Computed values

As measured, Ag2F (P-3m1) has a formation enthalpy of -211 kJ/mol (298.15 K). At the SevenNet-0 (machine-learned potential) level, silver subfluoride (Ag2F) (P-3m1) shows a formation energy per atom of -0.70 eV per atom.
According to r2SCAN, Zn₄Se₃Te (P3m1) has a formation energy per atom of -0.75 eV per atom.
According to PBE, Ni₄AlSi₃ (Pmc2₁) has a formation energy per atom of -0.50 eV per atom.
At the PBEsol level, HgSbSe₂ (R-3m) shows a formation energy per atom of -0.16 eV per atom.
According to r2SCAN, Cs₃CdBr₅ (I4/mcm) has a formation energy per atom of -1.84 eV per atom.
At the PBEsol level, LiAuCuTl (F-43m) shows a formation energy per atom of -0.17 eV per atom.
According to PET-MAD-S 1.6 (machine-learned potential), TiWN₂ (P3m1) has a formation energy per atom of -1.12 eV per atom.
At the PBEsol level, IrPtSi₂ (Pmn2₁) shows a formation energy per atom of -0.79 eV per atom.
Experiment gives CuSe (P63/mmc) a formation enthalpy of -39.5 kJ/mol (298 K). According to PET-OMat-S (machine-learned potential), klockmannite CuSe (remark: doubtful: it includes the strain energy of another functional's geometry) has a formation energy per atom of -0.11 eV per atom.
According to LAK, FePtNi (Imm2) (remark: doubtful: it includes the strain energy of another functional's geometry) has a formation energy per atom of -0.26 eV per atom.
At the PET-OMat-S (machine-learned potential) level, B₂Te₅ (I4/m) shows a formation energy per atom of 0.20 eV per atom.
According to PET-OMAD-S (machine-learned potential), Ge₂Ga₂Te₅ (R3m) (remark: doubtful: it includes the strain energy of another functional's geometry) has a formation energy per atom of -0.14 eV per atom.
At the LDA level, CsRbZrCl6 (F-43m) shows a formation energy per atom of -2.27 eV per atom.
At the PBE level, RhAgCuAl (F-43m) shows a formation energy per atom of -0.21 eV per atom.
According to PBE, W₄GeSi₇ (Pm) has a formation energy per atom of -0.27 eV per atom.
At the rVV10 level, MoSnS₃Se (Pm) shows a formation energy per atom of -0.39 eV per atom.
At the r2SCAN level, ZrNbN₂ (R-3m) shows a formation energy per atom of -1.59 eV per atom.
According to PBE, AlTaO₄ (P-4m2) has a formation energy per atom of -2.70 eV per atom.
According to PBEsol, GeSi₃ (R3m) has a formation energy per atom of 0.01 eV per atom.
At the PBE+D3(BJ) level, PbSiAs₂ (R3m) shows a formation energy per atom of 0.16 eV per atom.
According to LDA, CoNi₃Si₄ (Pm) (remark: doubtful: it includes the strain energy of another functional's geometry) has a formation energy per atom of -0.59 eV per atom.
According to PBEsol, LaRh₃Si₂ (P6/mmm) has a formation energy per atom of -1.06 eV per atom.
As measured, SiC (β, cubic, F-43m) has a formation enthalpy of -65.3 kJ/mol (298 K). According to PBEsol, 24R-SiC has a formation energy per atom of -0.27 eV per atom.
At the MACE-MPA-0 (machine-learned potential) level, RuCoAl₂ (P4/mmm) shows a formation energy per atom of -0.63 eV per atom.